surface reaction H2O* → OH* + H* over Ru(0001) at a Me-amd coverage of 3.1 per nm², 1.59 nm² cell, Me-amd: N,N'-dimethylacetamidinate
functional: RPBE//rev-vdW-DF2
remark: the clean surface's cell may differ in width
energy of the transition state less that on the clean surface, both relative to the gas: -0.10 eV

the reaction Ir(CH2CHCHCH2)(Cp)* → Ir(CH2CHCHCH2)* + (Cp)* on Ir(111) precovered with 5.6 CO per nm², 1.61 nm² cell
functional: optB88-vdW//rev-vdW-DF2
remark: the same calculation in rev-vdW-DF2 missed its lab check on clean surfaces' barriers; the saddle is mainly another motion than the bond's breaking; the clean surface's value is doubtful
energy of the transition state less that on the clean surface, both relative to the gas: 0.17 eV

H2O* + Cl* → HCl* + OH* on Mo(110) predosed to 5.3 Cl per nm², 1.12 nm² cell
functional: rev-vdW-DF2
remark: this method missed its lab check on clean surfaces' barriers; the saddle has no imaginary mode on a rigid slab; the layer rearranges into a higher form than its reference, and a lower one may exist; the clean surface's value is doubtful
energy of the transition state less that on the clean surface, both relative to the gas: 0.35 eV

CH3OH(ads) → CH2OH(ads) + H(ads) on acetylacetonate-covered Rh(111) (1.3 ligands/nm²), 1.57 nm² cell, acac: acetylacetonate
functional: optB88-vdW//rev-vdW-DF2
remark: the same calculation in rev-vdW-DF2 missed its lab check on clean surfaces' barriers; the clean surface's cell may differ in width
energy of the transition state less that on the clean surface, both relative to the gas: -0.24 eV